DFT results

When C8H4I2O2 [C2/c] is calculated with r2SCAN+D3(BJ)-ATM (remark: doubtful: it includes the strain energy of another functional's geometry), the E_f is -0.09 eV atom⁻¹.
We ran r2SCAN on Fe3Rh2PtNi2 [Cm] and found that its E_f is -0.09 eV atom⁻¹.